DFT results

Calculations on SiH₂ on α-cristobalite SiO₂(101) with 4.9 single silanols per nm² (coverage 0.61 per nm², reacted: SiOH3 (with OH from the surface, on Si)) with HSE06-D3//r2SCAN+rVV10 (remark: the same calculation in r2SCAN+rVV10 missed its lab check; other products may be lower) yield a reactive adsorption energy from the gas (negative if exothermic) of -2.60 eV.
Calculations on N-covered Mo₅Si₃(110) surface with Si termination (atomic N adlayer) (1.01 nm² cell) with rev-vdW-DF2 (remark: the surface itself rearranges) yield a work function (14.9 per nm²) of 5.43 eV, a mean Bader charge per adsorbate (14.9 per nm²) of -1.95 e, a work function (17.9 per nm²) of 5.71 eV and a mean Bader charge per adsorbate (17.9 per nm²) of -1.84 e.